DFT results

[rev-vdW-DF2 with spin-orbit coupling] AbbA BaC structure of the antiparallel (AP) bilayer with MgCl2 above GaS, bottom-up stacking notation, uppercase anions, strained into a commensurate 1×1 cell (remark: not checked against measurements): valence band maximum with respect to the top-side vacuum level, at 0.25 of the Γ→K distance = -6.305 eV, share of the VBM partial charge density in layer 1 from the bottom = 97 %, share of the VBM partial charge density in layer 2 from the bottom = 3 %, Γ-point CB edge position vs. top vacuum level = -3.912 eV, fraction of the CBM state localized on layer 1 from the bottom = 98 %, fraction of the CBM state localized on layer 2 from the bottom = 2 %
[optB86b-vdW] bilayer of GaSe-type Ga2SSe (S-Ga-Ga-Se from the bottom) on H-MoTe2 in AbA CbbC stacking, bottom-up stacking notation, uppercase anions, strained into a commensurate 1×1 cell (remark: not checked against measurements): E_VBM − E_vac (top side) = -4.885 eV, conduction band edge with respect to the vacuum level above the slab = -3.914 eV
[HSE06 on r²SCAN+rVV10 geometries] a parallel bilayer of MgCl2 on HfS2 in AbC AbC stacking, sites lettered from the bottom, anions in capitals, strained to a common lattice (remark: not checked against measurements): valence-band maximum (VBM) at Γ vs. vacuum above the slab = -6.944 eV, share of the VBM partial charge density in layer 1 from the bottom = 100 %, share of the VBM partial charge density in layer 2 from the bottom = 0.00 %, vacuum-aligned CBM at M (top-side vacuum reference) = -4.870 eV, fraction of the CBM state localized on layer 1 from the bottom = 100 %, fraction of the CBM state localized on layer 2 from the bottom = 0.00 %
[LDA] 6-layer WSe2 slab in AbA CaC AbA BcB CaC AbA registry, sites labeled bottom to top, uppercase for anions and lowercase for cations (remark: not checked against measurements): E_VBM − E_vac (top side) = -5.162 eV, conduction band edge with respect to the vacuum level above the slab = -4.288 eV
[rev-vdW-DF2 with spin-orbit coupling] bilayer of GaSe-type Ga2SSe (S-Ga-Ga-Se from the bottom) on HfS2 in AbC BaaB stacking, bottom-up stacking notation, uppercase anions, strained into a commensurate 1×1 cell (remark: not checked against measurements): valence-band maximum (VBM) at Γ vs. vacuum above the slab = -5.939 eV, share of the VBM partial charge density in layer 1 from the bottom = 0.00 %, share of the VBM partial charge density in layer 2 from the bottom = 100 %, vacuum-aligned CBM at M (top-side vacuum reference) = -5.094 eV, fraction of the CBM state localized on layer 1 from the bottom = 99 %, fraction of the CBM state localized on layer 2 from the bottom = 1 %
[r²SCAN+rVV10] stack of two WSSe monolayers with opposing dipoles (S-W-Se/Se-W-S) in the AbA BcB arrangement, out-of-plane pressure of 8 GPa, stacking labeled bottom to top, anions in uppercase (remark: not checked against measurements): valence-band maximum (VBM) at Γ vs. vacuum above the slab = -5.578 eV, share of the VBM partial charge density in layer 1 from the bottom = 43 %, share of the VBM partial charge density in layer 2 from the bottom = 57 %, CBM energy at the K point referenced to the top-surface vacuum level = -4.375 eV, fraction of the CBM state localized on layer 1 from the bottom = 100 %, fraction of the CBM state localized on layer 2 from the bottom = 0.00 %
[LDA] parallel-stacked bilayer GaS in the AbbA BccB configuration, anion sites in capitals, lowest plane first, at a biaxial strain of +4% (remark: not checked against measurements): E_VBM − E_vac (top side) = -5.873 eV, conduction band edge with respect to the vacuum level above the slab = -4.554 eV
[HSE06 on r²SCAN+rVV10 geometries] parallel bilayer of H-WTe2 on PtS2 in AbC AbA stacking, bottom-up stacking notation, uppercase anions, strained into a commensurate 1×1 cell (remark: not checked against measurements): absolute K-point VBM position (referenced to the vacuum above) = -4.987 eV, share of the VBM partial charge density in layer 1 from the bottom = 1 %, share of the VBM partial charge density in layer 2 from the bottom = 99 %, CB minimum w.r.t. the vacuum above the top surface (k at 0.46 of Γ→M) = -4.131 eV, fraction of the CBM state localized on layer 1 from the bottom = 93 %, fraction of the CBM state localized on layer 2 from the bottom = 7 %
[PBEsol with spin-orbit coupling] an SnS-type monolayer of SnGeSSe (Ge and S above, Sn and Se below), relaxed from a polar start (remark: not checked against measurements): valence band top relative to E_vac above the layer, at k = 0.79 k_X on Γ–X = -4.740 eV, CBM at 0.95 of Γ→Y vs. vacuum (top surface) = -3.929 eV
[rev-vdW-DF2 with spin-orbit coupling] a bilayer of ZrSSe (Se-Zr-S from the bottom) on HfSe2 in AbC AbC stacking, sites lettered from the bottom, anions in capitals, strained to a common lattice (remark: not checked against measurements; rough, as the gap is nearly or fully closed): valence-band maximum (VBM) at Γ vs. vacuum above the slab = -5.475 eV, share of the VBM partial charge density in layer 1 from the bottom = 98 %, share of the VBM partial charge density in layer 2 from the bottom = 2 %, vacuum-aligned CBM at M (top-side vacuum reference) = -5.344 eV, fraction of the CBM state localized on layer 1 from the bottom = 7 %, fraction of the CBM state localized on layer 2 from the bottom = 93 %
[rev-vdW-DF2] BP–WSSe bilayer in AbA Ca stacking, with BP on the S face of WSSe (Se-W-S from the bottom), bottom-up stacking notation, uppercase anions, strained into a commensurate 1×1 cell (remark: not checked against measurements): E_VBM − E_vac (top side) = -5.346 eV, conduction band edge with respect to the vacuum level above the slab = -4.374 eV
[rev-vdW-DF2] bilayer ZnCl2 of CdI2 type with parallel layers in AbC/BcA stacking, sites labeled bottom to top, uppercase for anions and lowercase for cations (remark: not checked against measurements): E_VBM − E_vac (top side) = -7.946 eV, conduction band edge with respect to the vacuum level above the slab = -3.680 eV